Formula	Symmetry	System	Functional	Remark	Result
trigonal Ca3Au4Zn2In2	P-3m1	neutral Au self-interstitial (Au_i), 33 atoms per supercell, pure elements as reference	SevenNet-0 (machine-learned potential)	-	ΔEf -0.1 eV
trigonal InGaSeTe	P3m1	two-dimensional (2D) nanosheet, 3L	r2SCAN+D3(BJ)	-	cleavage energy 0.3 J/m^2
trigonal Ba3NbCr2O9	P-3m1	neutral vacant Ba site (Va_Ba) (site 2 of 2), calculated in a cell of 30 atoms	AM05	-	average DOS within approximately ±0.4 eV of the Fermi level 0.414 states/eV per atom; spin polarization near EF -12.64 %; cell spin magnetic moment 0.590 μ_B; largest local spin magnetic moment μ_spin 2.407 μ_B
orthorhombic ZrMo3S8	Imm2	-	v2-sregTM	-	average DOS within approximately ±0.4 eV of the Fermi level 0.290 states/eV per atom
tetragonal AgCu5P	P4/mmm	Te-for-P substitution (Te_P), 1 out of 4	PBEsol	-	ΔE_sub 1.6 eV
AgInSn	F-43m	(110) surface, 9.3 Å film	r2SCAN	doubtful	workfunction 4.3 eV
trigonal niobium subcarbide	P-3m1	Au-for-Nb substitution (Au_Nb), 1 out of 18	HISS	-	average DOS within approximately ±0.4 eV of the Fermi level 0.224 states/eV per atom
PdCu4Sb	F-43m	-	r2SCAN+SOC	-	average DOS within approximately ±0.4 eV of the Fermi level 0.402 states/eV per atom
Sc2CrC2	C2/m	(001) surface, 16.5 Å film	HSE03	-	average DOS within approximately ±0.2 eV of the Fermi level 0.475 states/eV per atom
rhombohedral barium bismuthate	-	Zr-for-Bi substitution (Zr_Bi) (site 1 of 2), 1 out of 8	vdW-DF-cx	doubtful: it includes the strain energy of another functional's geometry	ΔE_sub -7.2 eV
La4In3	R-3	(11-20) surface, 14.6 Å film	LDA	doubtful: it includes the strain energy of another functional's geometry	surface energy 0.9 J/m^2
rhombohedral Fe6Co	R-3m	(0001) surface, film 11.3 angstroms in thickness	PBEsol	-	surface energy 3.2 J/m^2